DFT results

We ran HSE06 on Pb substituting for Mg in Mg2C3 (C2/m) (12.5% Pb) and found that its calculated widest gap near the Fermi level is 1.575 eV and its calculated gap between filled and empty levels is 1.575 eV.

We ran HSE06 on the C_As defect (next to 2 B) in GaInBAs3 (#44) (1 in 15) (remark: doubtful: it includes the strain energy of another functional's geometry) and found that its substitution energy is 2.39 eV.